DFT results

LAK on r2SCAN geometries run on reduced-density amorphous InGaZnO4 (ρ = 5.53 g cm⁻³), In atom (bonded to 6 O; to 5 O without the defect; 2.75 Å from the defect) at interstitial H (charge -1; as a hydroxyl; nearest metals Zn at 2.4 Å, Ga at 2.4 Å, Ga at 2.5 Å, Ga at 2.6 Å and In at 2.7 Å) (remark: such values missed their lab check, which had only other elements; a learned potential made the glass; metals trap two of the electrons, and in HSE06 such forms are almost never as stable as charge +1; includes a lasting rearrangement of the glass) finished: nuclear quadrupole interaction constant C_Q(¹¹⁵In) = -210 MHz
LAK on r2SCAN geometries run on amorphous In-Ga-Zn oxide (In:Ga:Zn = 2:1:1), In atom (bonded to 5 O at 2.06 to 2.28 Å), defect-free, quenched sample 2 (remark: such values missed their lab check, which had only other elements; a learned potential made the glass) finished: nuclear quadrupole interaction constant C_Q(¹¹⁵In) = 175 MHz
LAK on r2SCAN geometries run on glassy In2O3, In atom (bonded to 6 O; 2.75 Å from the defect) at interstitial H (charge -1; as H on metal; nearest metals In at 1.9 Å, In at 2.0 Å, In at 2.8 Å, In at 2.8 Å and In at 3.3 Å) (remark: such values missed their lab check, which had only other elements; a learned potential made the glass; usually not the lowest form at this charge) finished: nuclear quadrupole interaction constant C_Q(¹¹⁵In) = -242 MHz
LAK on r2SCAN geometries run on amorphous In-Ga-Zn-O (In:Ga:Zn = 4:1:1), In atom (bonded to 6 O at 2.12 to 2.61 Å), defect-free quenched configuration #3 (remark: such values missed their lab check, which had only other elements; a learned potential made the glass; the sign means little, as η is near 1) finished: nuclear quadrupole interaction constant C_Q(¹¹⁵In) = -155 MHz
HSE06 on r2SCAN geometries run on amorphous In-Ga-Zn-O (In:Ga:Zn = 2:3:1), In atom (bonded to 6 O at 2.09 to 2.31 Å), defect-free quenched configuration #1 (remark: such values missed their lab check, which had only other elements; a learned potential made the glass) finished: nuclear quadrupole interaction constant C_Q(¹¹⁵In) = 228 MHz